Computed values

At the PBEsol level, monoclinic MgZn₂Te₃ (No. 8) shows a mean atomic volume of 30 Å³ per atom.